LaRhGe3 in I4mm, (100) surface, 4.4 Å film by r2SCAN+rVV10 => mean density of states in a window of roughly ±0.2 eV centred on E_F 0.642 states/eV per atom
Mg2ZnSi2(001) slab in P2/c, #13, 10.0 Å film by PBEsol => mean density of states in a window of roughly ±0.2 eV centred on E_F 0.156 states/eV per atom
MnSiSb2(11-20) slab in P3m1, #156, 4.0 Å film by vdW-DF2 => mean density of states in a window of roughly ±0.2 eV centred on E_F 0.623 states/eV per atom, spin polarization near E_F 35.23 %, maximum spin magnetic moment on a single atom 3.601 μB
GaVGe2 in P3m1, (11-20) surface, 4.1 Å film by PBEsol => mean density of states in a window of roughly ±0.2 eV centred on E_F 0.568 states/eV per atom